Simulation summary

According to r2SCAN on HSE06 geometries, B at the Al position adjacent to Zr at the Al position in wurtzite AlN (P6_3mc, No. 186) (charge 0, spin 1/2, about C1 symmetry, nucleus: N with 4 Al at 1.90 to 1.92 Å, 3.5 Å from the atom with the most spin) (remark: in a test radical the isotropic part was over 25% off the all-electron value) has a ¹⁴N isotropic hyperfine coupling constant of 8.74 MHz and a nitrogen-14 anisotropic hyperfine parameter (A∥ − a)/2 of 0.64 MHz.

According to PBEsol on HSE06 geometries, Sc at the Ga position adjacent to Zn at the Ga position in wurtzite GaN (charge 0, spin 1/2, about Cs symmetry, nucleus: N with 3 Ga at 1.95 Å and 1 Zn at 2.22 Å, with the most spin) has a ¹⁴N isotropic hyperfine coupling constant of 9.88 MHz, a nitrogen-14 anisotropic hyperfine parameter (A∥ − a)/2 of 13.4 MHz, a CQ(¹⁴N) of 1.28 MHz and a spin-up minus spin-down electron count in the atom's Voronoi cell of 0.283 electrons.